Calculated properties

orthorhombic CuV<sub>2</sub> (space group Fmmm), (001) biaxial strain, ε = +0.8%
functional: DFT (PBEsol)
density of electronic states g(E) within roughly 0.2 eV on either side of the Fermi level: 0.827 states/eV per atom
average Fermi velocity: 3.309 10⁵ m/s
energy relative to the unstrained structure: 1.368 meV per atom
mean in-plane stress (negative in compression): 2.105 GPa

tetragonal Ag<sub>4</sub>Cu<sub>4</sub>Ru (space group I4/mmm)
functional: PET-OMat-S (machine-learned potential)
formation energy: 0.28 eV per atom